Computed values

[DFT (LDA)] IrNi2Ge2Si in P4mm: density of states within about 0.4 eV of the Fermi level = 0.532 states/eV per atom
[r²SCAN+D3(BJ)-ATM] TiVInC in P6_3mc, v_C^{0}, cell size N_atoms = 32 (remark: doubtful: the cells may be in different spin or electronic states, so their differences needn't come from the stated change): density of states within about 0.4 eV of the Fermi level = 0.527 states/eV per atom, net spin moment of the cell = 5.545 μB
[hybrid DFT (HSE06)] V5Au(100) surface in Cmmm, 4.4 Å thick (remark: doubtful: it includes the strain energy of another functional's geometry): surface energy = 2.34 J/m2
[SevenNet-l3i5 (machine-learned potential)] BaPtAl2 in R3m, V_Al^{0} (site 1 of 2), 32-atom cell, chemical potentials of the pure elements: defect formation energy = 1.18 eV